β-ZrF4(-111) surface, reaction Zr* + 4 F* + NH3(g) → Zr vacancy + ZrF4(NH3)(g) at a top Zr atom (originally bonded to 6 F), simulation cell with a 1.80 nm² cross-section parallel to the surface
functional: r²SCAN+rVV10
remark: not checked against measurements
ΔE_rxn per atom removed (overall reaction): 1.69 eV

(10-10) surface of fluorinated wurtzite-type ZnO, 11.9 F atoms/nm², reaction Zn* + 2 F* + 2 CO(g) → Zn vacancy + ZnF2(CO)2(g) at a top Zn atom (originally bonded to 4 F and 1 O), simulation cell with a 1.34 nm² cross-section parallel to the surface
functional: ωB97M-V//r²SCAN+rVV10
remark: not checked against measurements; the surface is metastable, as it has a lower form
ΔE_rxn per atom removed (overall reaction): 2.32 eV